Calculated properties

HSE run on Ta4Ru [I4/m, #87] finished: calculated band gap = 0.00 eV
GGA-PBEsol run on BaO6Br2 [C2/c, #15], (010) facet, 8.1 Å thick finished: calculated band gap = 4.12 eV